Simulation summary

Rb2CrO4 (rubidium chromate) in P-3m1, No. 164 by r²SCAN+U → magnetic moment 0.00 μB/atom
CoFeO3(OH) in C2/m, No. 12 by r²SCAN+rVV10 → magnetic moment 0.57 μB/atom
PtBeSi in F-43m by r²SCAN → magnetic moment 0.00 μB/atom
K2ZrF6 in C2/c by GGA-PBE → magnetic moment 0.00 μB/atom
Sc2BrCl2 in C2/m by r²SCAN → magnetic moment 0.00 μB/atom
iron aluminum germanide (Fe3Al2Ge3) in P-1, No. 2 by r²SCAN → magnetic moment 0.00 μB/atom
Te3Cl2 (tritellurium dichloride) in P2_1/c, No. 14 by r²SCAN+D4 → magnetic moment 0.00 μB/atom
In2WO4 in C2/c by GGA-PBE → magnetic moment 0.00 μB/atom